DFT results

a Ga dangling bond (backed by two As and one O) near the interface of Al2O3 on cation-terminated In0.5Ga0.5As(001) (0.5 Å into the In0.5Ga0.5As from interface 2, the lower cation-terminated (001) face of In0.5Ga0.5As against Al2O3, total charge 0, reaction: Ga-H + H2O → Ga-OH + H2) was studied in HISS + transition-state theory with a kT/h prefactor (remark: one path at one site in one model; an end point may not be fully relaxed; more than one step, with one saddle converged; not checked against measurements), where its log10 of the zero-point-corrected forward rate per second (at 125 °C) equals 2.1 and its log10 of the zero-point-corrected forward rate per second (at 400 °C) equals 6.8.
Within HSE06 + transition-state theory with a kT/h prefactor, Si dangling bond back-bonded to two N and one O near the Si2N2O/Si(001) interface (3.5 Å into the amorphous Si2N2O from interface 1, total charge 0, reaction: Si• + H2O → Si-OH + H) (remark: one path at one site in one model; the released atom ends up bonded, not free; not checked against measurements) is found to have a log10 of the zero-point-corrected forward rate per second (at 125 °C) of 0.3, a log10 of the zero-point-corrected forward rate per second (at 400 °C) of 5.7, a log10 of the zero-point-corrected reverse rate per second (at 125 °C) of -2.9 and a log10 of the zero-point-corrected reverse rate per second (at 400 °C) of 3.8.
Within HISS + transition-state theory with a kT/h prefactor, normal O site near the interface of an amorphous Al2O3 film on amorphous InGaZnO4 (5.1 Å into the amorphous Al2O3 from interface 1, total charge +1, reaction: O-H → H on another O, sought towards the channel's middle) (remark: one path at one site in one model; not checked against measurements) is found to have a log10 of the zero-point-corrected forward rate per second (at 125 °C) of 5.8, a log10 of the zero-point-corrected forward rate per second (at 400 °C) of 8.9, a log10 of the zero-point-corrected reverse rate per second (at 125 °C) of 2.9 and a log10 of the zero-point-corrected reverse rate per second (at 400 °C) of 7.2.
Within HSE06 + transition-state theory with a kT/h prefactor, a Si dangling bond (backed by three Si, a centre of the Pb family) near the interface of Si(001)/Si4O5N2 system (0.9 Å into the Si from interface 1, total charge 0, reaction: Si-H → bare Si + H on a nearby anion) (remark: one path at one site in one model; the bonds that change differ from those named; this method missed its lab check) is found to have a log10 of the zero-point-corrected forward rate per second (at 125 °C) of -11.6, a log10 of the zero-point-corrected forward rate per second (at 400 °C) of -1.3, a log10 of the zero-point-corrected reverse rate per second (at 125 °C) of 3.6 and a log10 of the zero-point-corrected reverse rate per second (at 400 °C) of 7.7.
Within r²SCAN + transition-state theory with a kT/h prefactor, an O vacancy near the interface of amorphous HfO2 on amorphous In2O3 (0.6 Å into the amorphous In2O3 from interface 1, total charge 0, reaction: the O vacancy + H2 → 2 H on its cations) (remark: one path at one site in one model; not checked against measurements) is found to have a log10 of the zero-point-corrected forward rate per second (at 125 °C) of 0.5, a log10 of the zero-point-corrected forward rate per second (at 400 °C) of 5.8, a log10 of the zero-point-corrected reverse rate per second (at 125 °C) of 1.0 and a log10 of the zero-point-corrected reverse rate per second (at 400 °C) of 6.1.
Within RPBE + transition-state theory with a kT/h prefactor, ordinary Zn–O bond in the vicinity of the interface of amorphous HfO2 on amorphous In3GaZn2O8 (0.9 Å into the amorphous HfO2 from interface 1, total charge 0, reaction: Zn-O + H2 → Zn-H + H-O) (remark: one path at one site in one model; the bonds that change differ from those named; not checked against measurements) is found to have a log10 of the zero-point-corrected forward rate per second (at 125 °C) of 0.8, a log10 of the zero-point-corrected forward rate per second (at 400 °C) of 6.0, a log10 of the zero-point-corrected reverse rate per second (at 125 °C) of 6.0 and a log10 of the zero-point-corrected reverse rate per second (at 400 °C) of 9.0.
Within HISS + transition-state theory with a kT/h prefactor, O-vacancy defect near the interface of an amorphous La2O3 film on amorphous SiO2 (0.5 Å into the amorphous La2O3 from interface 1, total charge +2, reaction: H in the O vacancy + H on a nearby anion → the vacancy + H2) (remark: one path at one site in one model; more than one step, with one saddle converged; not checked against measurements) is found to have a log10 of the zero-point-corrected forward rate per second (at 125 °C) of -33.4 and a log10 of the zero-point-corrected forward rate per second (at 400 °C) of -14.3.
Within HSE06 + transition-state theory with a kT/h prefactor, a Ge dangling bond (backed by two Ge and one Si) near the interface of SiO2 on relaxed Si0.25Ge0.75(001) (0.5 Å into the Si0.25Ge0.75 from interface 2, total charge +1, reaction: Ge-H + H on an anion → bare Ge + H2) (remark: one path at one site in one model; this method missed its lab check) is found to have a log10 of the zero-point-corrected forward rate per second (at 125 °C) of 8.8, a log10 of the zero-point-corrected forward rate per second (at 400 °C) of 10.7, a log10 of the zero-point-corrected reverse rate per second (at 125 °C) of 9.0 and a log10 of the zero-point-corrected reverse rate per second (at 400 °C) of 10.8.
an undercoordinated Si atom with three O neighbours near the interface of 4H-SiC/SiO2 on the polar faces of the 4H-SiC (4.6 Å into the amorphous SiO2 from interface 1, the Si face, (0001), of 4H-SiC against SiO2, total charge 0, reaction: Si-F + H2O → Si-OH + HF) was studied in HSE06 + transition-state theory with a kT/h prefactor (remark: one path at one site in one model; the bonds that change differ from those named; an end point may not be fully relaxed; not checked against measurements), where its log10 of the zero-point-corrected forward rate per second (at 125 °C) equals -7.2, its log10 of the zero-point-corrected forward rate per second (at 400 °C) equals 1.3, its log10 of the zero-point-corrected reverse rate per second (at 125 °C) equals -2.8 and its log10 of the zero-point-corrected reverse rate per second (at 400 °C) equals 3.8.
an S vacancy near the interface of amorphous Al2O3 on monolayer MoS2 (1.5 Å into the monolayer MoS2 from interface 1, total charge 0, reaction: the S vacancy + H2 → 2 H on its cations) was studied in HSE06+D3(BJ) + transition-state theory with a kT/h prefactor (remark: one path at one site in one model; a lower spin state wasn't relaxed; not checked against measurements), where its log10 of the zero-point-corrected forward rate per second (at 125 °C) equals 6.0, its log10 of the zero-point-corrected forward rate per second (at 400 °C) equals 9.1, its log10 of the zero-point-corrected reverse rate per second (at 125 °C) equals -0.1 and its log10 of the zero-point-corrected reverse rate per second (at 400 °C) equals 5.4.
Within r²SCAN+rVV10 + transition-state theory with a kT/h prefactor, O-vacancy defect near the interface of an amorphous Al2O3 film on amorphous In3GaZn2O8 (1.7 Å into the amorphous In3GaZn2O8 from interface 2, total charge 0, reaction: the O vacancy + H2 → 2 H on its cations) (remark: one path at one site in one model; an end point may not be fully relaxed; not checked against measurements) is found to have a log10 of the zero-point-corrected forward rate per second (at 125 °C) of -0.2, a log10 of the zero-point-corrected forward rate per second (at 400 °C) of 5.4, a log10 of the zero-point-corrected reverse rate per second (at 125 °C) of -0.1 and a log10 of the zero-point-corrected reverse rate per second (at 400 °C) of 5.5.
V_O near the Al2O3/Al0.25Ga0.75N(0001) interface (1.1 Å into the amorphous Al2O3 from interface 2, the N face, (000-1), of Al0.25Ga0.75N against Al2O3, total charge +1, reaction: H in the O vacancy → the vacancy + H on a nearby anion) was studied in r²SCAN + transition-state theory with a kT/h prefactor (remark: one path at one site in one model; not checked against measurements), where its log10 of the zero-point-corrected forward rate per second (at 125 °C) equals -13.8 and its log10 of the zero-point-corrected forward rate per second (at 400 °C) equals -2.7.
Within r²SCAN + transition-state theory with a kT/h prefactor, a dangling bond on a Si atom back-bonded to three O atoms near the interface between nitrided SiO2 and Si(001) (5.8 Å into the amorphous SiO2 from interface 1, total charge 0, reaction: Si• + H2 → Si-H + H) (remark: one path at one site in one model; the same calculation in HSE06 missed its lab check) is found to have a log10 of the zero-point-corrected forward rate per second (at 125 °C) of 10.2 and a log10 of the zero-point-corrected forward rate per second (at 400 °C) of 11.5.
O-vacancy defect near the interface of an amorphous SiO2 film on amorphous InGaZnO4 (5.9 Å into the amorphous SiO2 from interface 2, total charge 0, reaction: Si-Si + H2 → Si-H + H-Si) was studied in r²SCAN+rVV10 + transition-state theory with a kT/h prefactor (remark: one path at one site in one model; may include a change elsewhere in the stack; not checked against measurements), where its log10 of the zero-point-corrected forward rate per second (at 125 °C) equals -19.2, its log10 of the zero-point-corrected forward rate per second (at 400 °C) equals -5.9, its log10 of the zero-point-corrected reverse rate per second (at 125 °C) equals -11.5 and its log10 of the zero-point-corrected reverse rate per second (at 400 °C) equals -1.3.
Within RPBE + transition-state theory with a kT/h prefactor, Si_2O≡Si dangling bond near the interface in Si(001)/SiO2/HfO2 (0.6 Å into the Si from interface 1, the upper (001) face of Si against SiO2, total charge 0, reaction: Si• + H2S → Si-SH + H) (remark: one path at one site in one model; the released atom ends up bonded, not free; more than one step, with one saddle converged; not checked against measurements) is found to have a log10 of the zero-point-corrected forward rate per second (at 125 °C) of 10.0, a log10 of the zero-point-corrected forward rate per second (at 400 °C) of 11.4, a log10 of the zero-point-corrected reverse rate per second (at 125 °C) of -2.0 and a log10 of the zero-point-corrected reverse rate per second (at 400 °C) of 4.3.
Within HSE06 + transition-state theory with a kT/h prefactor, ordinary Zr–O bond in the vicinity of the interface of amorphous ZrO2 on amorphous SiO2 (2.1 Å into the amorphous ZrO2 from interface 1, total charge 0, reaction: Zr-O + H2 → Zr-H + H-O) (remark: one path at one site in one model; not checked against measurements) is found to have a log10 of the zero-point-corrected forward rate per second (at 125 °C) of -15.6, a log10 of the zero-point-corrected forward rate per second (at 400 °C) of -3.7, a log10 of the zero-point-corrected reverse rate per second (at 125 °C) of 10.1 and a log10 of the zero-point-corrected reverse rate per second (at 400 °C) of 11.5.
an O vacancy near the interface of Al2O3 on GaN(0001) (0.8 Å into the amorphous Al2O3 from interface 1, the Ga face, (0001), of GaN against Al2O3, total charge +1, reaction: H in the O vacancy → the vacancy + H on a nearby anion) was studied in HSE06 + transition-state theory with a kT/h prefactor (remark: one path at one site in one model; not checked against measurements), where its log10 of the zero-point-corrected forward rate per second (at 125 °C) equals -16.9 and its log10 of the zero-point-corrected forward rate per second (at 400 °C) equals -4.5.
Within HSE06 + transition-state theory with a kT/h prefactor, a regular O atom near the interface of amorphous Al2O3 on amorphous InGaZn4O7 (1.0 Å into the amorphous InGaZn4O7 from interface 1, total charge +1, reaction: among the atoms of O-H, a step that breaks Zn-O and O-H and forms In-O and O-H) (remark: one path at one site in one model; a more direct path may be much lower; not checked against measurements) is found to have a log10 of the zero-point-corrected forward rate per second (at 125 °C) of 5.3 and a log10 of the zero-point-corrected forward rate per second (at 400 °C) of 8.6.
Within HSE06 + transition-state theory with a kT/h prefactor, an O vacancy near the HfO2/SiO2/Si0.75Ge0.25(001) interface (Si0.75Ge0.25 strained to Si) (1.2 Å into the amorphous SiO2 from interface 1, the upper (001) face of Si0.75Ge0.25 against SiO2, total charge 0, reaction: Si-Si + H2 → Si-H + H-Si) (remark: one path at one site in one model; not checked against measurements) is found to have a log10 of the zero-point-corrected forward rate per second (at 125 °C) of -12.8, a log10 of the zero-point-corrected forward rate per second (at 400 °C) of -2.1, a log10 of the zero-point-corrected reverse rate per second (at 125 °C) of -27.1 and a log10 of the zero-point-corrected reverse rate per second (at 400 °C) of -10.5.
a Si dangling bond bonded to two Si atoms and one O atom near the SiO2/strained Si0.75Ge0.25(001) interface, Si0.75Ge0.25 at the in-plane lattice constant of Si (0.7 Å into the Si0.75Ge0.25 from interface 2, total charge -1, reaction: Si-H → H in one of that atom's back bonds) was studied in HISS + transition-state theory with a kT/h prefactor (remark: one path at one site in one model; a carrier stays in the bands, so the reacting atoms have another charge; the same calculation in HSE06 missed its lab check), where its log10 of the zero-point-corrected forward rate per second (at 125 °C) equals -13.8 and its log10 of the zero-point-corrected forward rate per second (at 400 °C) equals -2.7.
Within HSE06 + transition-state theory with a kT/h prefactor, an O vacancy near the interface of amorphous HfO2 on amorphous SiO2 (0.3 Å into the amorphous HfO2 from interface 1, total charge +2, reaction: H in the O vacancy + H on a nearby anion → the vacancy + H2) (remark: one path at one site in one model; may include a change elsewhere in the stack; not checked against measurements) is found to have a log10 of the zero-point-corrected forward rate per second (at 125 °C) of -11.4, a log10 of the zero-point-corrected forward rate per second (at 400 °C) of -1.2, a log10 of the zero-point-corrected reverse rate per second (at 125 °C) of -8.3 and a log10 of the zero-point-corrected reverse rate per second (at 400 °C) of 0.6.
Within HISS + transition-state theory with a kT/h prefactor, V_O near the a-Al2O3/bixbyite-In2O3(001) interface (2.5 Å into the bixbyite In2O3 from interface 2, total charge 0, reaction: the O vacancy + H2 → 2 H on its cations) (remark: one path at one site in one model; not checked against measurements) is found to have a log10 of the zero-point-corrected forward rate per second (at 125 °C) of 10.4, a log10 of the zero-point-corrected forward rate per second (at 400 °C) of 11.7, a log10 of the zero-point-corrected reverse rate per second (at 125 °C) of -6.8 and a log10 of the zero-point-corrected reverse rate per second (at 400 °C) of 1.5.
Within HISS + transition-state theory with a kT/h prefactor, an N dangling bond (backed by two Si and one Ga) near the interface of Si3N4 on the polar faces of GaN (1.1 Å into the amorphous Si3N4 from interface 1, the Ga face, (0001), of GaN against Si3N4, total charge 0, reaction: N-H → bare N + H on a nearby anion) (remark: one path at one site in one model; not checked against measurements) is found to have a log10 of the zero-point-corrected forward rate per second (at 125 °C) of -17.4, a log10 of the zero-point-corrected forward rate per second (at 400 °C) of -4.8, a log10 of the zero-point-corrected reverse rate per second (at 125 °C) of -14.3 and a log10 of the zero-point-corrected reverse rate per second (at 400 °C) of -3.0.
the Si dangling bond with one Ge, one O and one Si neighbour near the interface of HfO2/SiO2 on (001)-oriented Si0.5Ge0.5 strained to Si (0.7 Å into the Si0.5Ge0.5 from interface 1, the upper (001) face of Si0.5Ge0.5 against SiO2, total charge 0, reaction: Si• + H2 → Si-H + H) was studied in LC-ωPBE + transition-state theory with a kT/h prefactor (remark: one path at one site in one model; the released atom ends up bonded, not free; the same calculation in HSE06 missed its lab check), where its log10 of the zero-point-corrected forward rate per second (at 125 °C) equals -1.0, its log10 of the zero-point-corrected forward rate per second (at 400 °C) equals 4.9, its log10 of the zero-point-corrected reverse rate per second (at 125 °C) equals 1.8 and its log10 of the zero-point-corrected reverse rate per second (at 400 °C) equals 6.6.
an N vacancy close to the SiO2/GaN interface for the two polar orientations of GaN (5.9 Å into the GaN from interface 2, the N face, (000-1), of GaN against SiO2, total charge +2, reaction: H in the N vacancy → the vacancy + H on a nearby anion) was studied in r²SCAN + transition-state theory with a kT/h prefactor (remark: one path at one site in one model; not checked against measurements), where its log10 of the zero-point-corrected forward rate per second (at 125 °C) equals -15.0, its log10 of the zero-point-corrected forward rate per second (at 400 °C) equals -3.4, its log10 of the zero-point-corrected reverse rate per second (at 125 °C) equals -1.5 and its log10 of the zero-point-corrected reverse rate per second (at 400 °C) equals 4.6.
Within HISS + transition-state theory with a kT/h prefactor, a Ge DB backed by three O atoms near the Ge(001)/GeO2 interface (3.7 Å into the amorphous GeO2 from interface 2, total charge +1, reaction: Ge-H + H on an anion → bare Ge + H2) (remark: one path at one site in one model; not checked against measurements) is found to have a log10 of the zero-point-corrected forward rate per second (at 125 °C) of -4.9 and a log10 of the zero-point-corrected forward rate per second (at 400 °C) of 2.6.
Within HISS + transition-state theory with a kT/h prefactor, an S vacancy near the a-SiO2/monolayer-MoS2 interface (1.5 Å into the monolayer MoS2 from interface 1, total charge +2, reaction: H in the S vacancy + H on a nearby anion → the vacancy + H2) (remark: one path at one site in one model; the H2 is bound to the site; not checked against measurements) is found to have a log10 of the zero-point-corrected forward rate per second (at 125 °C) of 9.7 and a log10 of the zero-point-corrected forward rate per second (at 400 °C) of 11.3.
Within HISS + transition-state theory with a kT/h prefactor, a near-interface Si dangling bond with three N back-bonds at Si3N4 on both polar faces of Al0.25Ga0.75N (5.1 Å into the amorphous Si3N4 from interface 2, the N face, (000-1), of Al0.25Ga0.75N against Si3N4, total charge +1, reaction: Si-H + H on an anion → bare Si + H2) (remark: one path at one site in one model; the H2 is bound to the site; the reactants have a lower arrangement; not checked against measurements) is found to have a log10 of the zero-point-corrected forward rate per second (at 125 °C) of -11.0 and a log10 of the zero-point-corrected forward rate per second (at 400 °C) of -1.0.
Within RPBE + transition-state theory with a kT/h prefactor, a dangling bond on an N atom bonded to three Ga, near the Al2SiO5–GaN(0001) interface (1.1 Å into the GaN from interface 2, the N face, (000-1), of GaN against Al2SiO5, total charge 0, reaction: among the atoms of N• + H2, a step that breaks N-H and forms N-H) (remark: one path at one site in one model; a more direct path may be much lower; not checked against measurements) is found to have a log10 of the zero-point-corrected forward rate per second (at 125 °C) of 5.5, a log10 of the zero-point-corrected forward rate per second (at 400 °C) of 8.8, a log10 of the zero-point-corrected reverse rate per second (at 125 °C) of 5.5 and a log10 of the zero-point-corrected reverse rate per second (at 400 °C) of 8.8.
Within r²SCAN + transition-state theory with a kT/h prefactor, O-vacancy defect near the interface of an amorphous HfO2 film on amorphous InGaZnO4 (2.4 Å into the amorphous InGaZnO4 from interface 1, total charge +1, reaction: H in the O vacancy → the vacancy + H on a nearby anion) (remark: one path at one site in one model; not checked against measurements) is found to have a log10 of the zero-point-corrected forward rate per second (at 125 °C) of -1.0 and a log10 of the zero-point-corrected forward rate per second (at 400 °C) of 4.9.
Within r²SCAN+rVV10 + transition-state theory with a kT/h prefactor, a single sulfur vacancy close to the hBN/1L MoS2 heterointerface (1.5 Å into the monolayer MoS2 from interface 1, total charge +1, reaction: H in the S vacancy → the vacancy + H on a nearby anion) (remark: one path at one site in one model; may include a change elsewhere in the stack; not checked against measurements) is found to have a log10 of the zero-point-corrected forward rate per second (at 125 °C) of -8.4, a log10 of the zero-point-corrected forward rate per second (at 400 °C) of 0.5, a log10 of the zero-point-corrected reverse rate per second (at 125 °C) of 0.2 and a log10 of the zero-point-corrected reverse rate per second (at 400 °C) of 5.7.